amorphous InGaZnO4, In atom (with a share of the trapped electrons; neighbours O at 2.10, 2.11, 2.23 and 2.36 Å; nearest metal In at 2.70 Å; 1.76 Å from the defect) at an O vacancy (charge 0; the missing O was bonded to 2 In and 1 Zn; nearest metals In at 1.8 Å, In at 1.8 Å, Zn at 2.9 Å, Zn at 3.4 Å and Ga at 3.6 Å) by r2SCAN (remark: such values missed their lab check, which had only other elements; a learned potential made the glass) => quadrupole coupling C_Q of ¹¹⁵In -319 MHz, field-gradient asymmetry η 0.83